DFT results

Formula & Case & Functional & Remark & Result \\
\hline
α-BeO & Mo substitutional on Be (Mo$_{Be}$) & DD-RSH-CAM & a further charge may be stable & lowest stable charge state -4 e \\
isolated neutral Ag–Ag atom pair & collision: head-on, energy: CM frame, electronic state: lowest found & scalar-relativistic Hartree-Fock & not checked against measurements & internuclear separation at closest approach for E = 1000 eV 0.706 Å; internuclear separation at closest approach for E = 3000 eV 0.509 Å \\
gaseous PPhCl2⁺ & doublet, cation of: dichloro(phenyl)phosphine & ωB97X-D3(BJ) & - & zero-point energy E$_{ZP}$ 2.621 eV \\
Al$_3$Sc(111) slab with Al/Sc termination and a CH$_3$ adsorbate layer & cell cross-section 1.16 nm^2 & r2SCAN+rVV10//rev-vdW-DF2 & not checked against measurements & adsorption energy per adsorbate averaged over the adlayer, 0.9 per square nanometre, negative if bound -2.06 eV; adsorption energy per adsorbate averaged over the adlayer, 3.4 per square nanometre, negative if bound -2.08 eV; adsorption energy per adsorbate averaged over the adlayer, 5.2 per square nanometre, negative if bound -2.00 eV; adsorption energy per adsorbate averaged over the adlayer, 6.9 per square nanometre, negative if bound -1.96 eV; adsorption energy per adsorbate averaged over the adlayer, 8.6 per square nanometre, negative if bound -1.85 eV; adsorption energy per adsorbate averaged over the adlayer, 10.3 per square nanometre, negative if bound -1.79 eV \\